Computed values

Crystal	System	Functional	Remark	Zr 3d5/2 binding energy shift relative to the substrate peak [eV]	Initial-state contribution to the Zr 3d5/2 core-level shift relative to the substrate peak [eV]	Core-hole screening contribution to the Zr 3d5/2 BE shift relative to the substrate signal [eV]
clean m-ZrO2(-111)	surface Zr atom (bonded to 7 O, and to O of the adsorbate; 1.5 Å below the adsorbate-free surface's top heavy atom) beside reacted H2O2 (split into HO2 (on Zr) and H (on O)), coverage 0.75 × 10¹⁴ cm⁻²	r²SCAN ΔSCF on r²SCAN+rVV10 geometries	its lab check passed, but had no case like this; other products may be lower; less sure for a transition metal in a compound	0.13	0.07	0.06